r²SCAN+rVV10 run on Al7P3As4 (R3m), neutral Al vacancy (site 1 of 7), 56-atom cell (remark: doubtful: the moment doesn't fit the electron count, so bands are partly filled on this k-mesh) finished: total magnetic moment per cell = 1.222 Bohr magnetons, largest local spin magnetic moment μ_spin = 0.386 Bohr magnetons
PBEsol run on pyrochlore In2Ge2O7, Ni atom occupying an In lattice site (Ni_In), sublattice concentration 1/8 finished: total magnetic moment per cell = 3 Bohr magnetons, largest local spin magnetic moment μ_spin = 1.783 Bohr magnetons
r2SCAN run on rock-salt YN (Fm-3m), Si substituting for N, 1 in 27 (remark: doubtful: the moment doesn't fit the electron count, so bands are partly filled on this k-mesh) finished: total magnetic moment per cell = 0.778 Bohr magnetons, largest local spin magnetic moment μ_spin = 0.259 Bohr magnetons
mBEEF run on trigonal cesium zinc indium chloride CsZnInCl6 (P312, #149), neutral Cl monovacancy (V_Cl), simulation box of 27 atoms finished: total magnetic moment per cell = 1 Bohr magnetons, largest local spin magnetic moment μ_spin = 0.434 Bohr magnetons
PBEsol+SOC run on clinopyroxene MgGeO3, Mo atom occupying a Mg lattice site (Mo_Mg) (site 2 of 2), Mo doping level: 8.33% (remark: doubtful: the moment doesn't fit the electron count, so bands are partly filled on this k-mesh) finished: total magnetic moment per cell = 2.995 Bohr magnetons, largest local spin magnetic moment μ_spin = 2.423 Bohr magnetons, largest absolute orbital contribution to an atom's magnetic moment = 0.072 Bohr magnetons
SCAN0 run on tetragonal Rb2K2OBr2 (I4/mmm, #139), neutral K self-interstitial (K_i), simulation box of 35 atoms (remark: doubtful) finished: total magnetic moment per cell = 1 Bohr magnetons
SCAN run on scandium tungsten oxide (Sc₆WO₁₂) (R3̄, #148), Sc-site Na, Na doping level: 16.7% finished: total magnetic moment per cell = 2 Bohr magnetons, largest local spin magnetic moment μ_spin = 0.622 Bohr magnetons
BEEF-vdW run on cinnabar-type HgTe, Fe atom occupying a Hg lattice site (Fe_Hg), sublattice concentration 1/12 finished: total magnetic moment per cell = 4 Bohr magnetons, largest local spin magnetic moment μ_spin = 3.208 Bohr magnetons
r2SCAN run on tetragonal silver copper bismuth fluoride AgCu2BiF8 (I-4, #82), neutral Cu monovacancy (V_Cu) (site 1 of 2), simulation box of 24 atoms (remark: doubtful) finished: total magnetic moment per cell = 3 Bohr magnetons
PBEsol run on monoclinic ordered Sc0.25Ga0.25Al0.25In0.25N (Pm, #6), Mg atom occupying a Sc lattice site (Mg_Sc), sublattice concentration 1/4 (remark: doubtful: the moment doesn't fit the electron count, so bands are partly filled on this k-mesh) finished: total magnetic moment per cell = 0.869 Bohr magnetons, largest local spin magnetic moment μ_spin = 0.130 Bohr magnetons
r²SCAN+D3(BJ) run on CuCNS (P63mc), Be substituting for Cu, 1 in 8 (remark: doubtful: the moment doesn't fit the electron count, so bands are partly filled on this k-mesh) finished: total magnetic moment per cell = 0.700 Bohr magnetons, largest local spin magnetic moment μ_spin = 0.068 Bohr magnetons
M05 run on Cs2US4 (I4/mmm), Nb substituting for U, 1 in 5 (remark: doubtful) finished: total magnetic moment per cell = 1 Bohr magnetons